DFT results

With HISS, we obtain for Ga on Hf's site near the interface of amorphous HfO2 on amorphous In3GaZn2O8 (0.1 Å into the amorphous In3GaZn2O8 from interface 1, at a site bonded to 6 O) (remark: one site in one model; a metastable level in HSE06; the same calculation in HSE06 missed its lab check) a (0/-1) charge transition level above the VBM of amorphous In$_3$GaZn$_2$O$_8$ of 1.32 eV.
Calculations on interstitial O near the interface of amorphous Al2O3 on amorphous In3GaZn2O8 (2.7 Å into the amorphous In3GaZn2O8 from interface 1, bonded to 1 In + 1 O + 1 Zn at charge +1, bonded to 2 Ga + 1 In at charge -2) with HISS (remark: one site in one model; a metastable level in HSE06; not converged with the cell's size; the same calculation in HSE06 missed its lab check) yield a (-1/-2) charge transition level above the VBM of amorphous In$_3$GaZn$_2$O$_8$ of 1.43 eV.